Simulation summary

With rev-vdW-DF2, we obtain for hexagonal CsAs4N3O6 in P6/mmm an average electron effective mass of 0.42 m₀.
Calculations on Ta2Nb4As3Bi3 in Cm (+3% biaxial strain in the (100) plane) with DFT-PBEsol yield a calculated Eg of 0.00 eV.
Calculations on tetragonal ordered Hf0.5Ti0.5O2 in P4/nmm with DFT (r2SCAN) yield an average electron effective mass of 1.38 m₀.
Calculations on orthorhombic Ba-Pb-Bi compound Ba2PbBi2 in Ibam with hybrid DFT (HSE06) (remark: doubtful: the gap is so narrow that the bands may be inverted) yield an average electron effective mass of 0.50 m₀.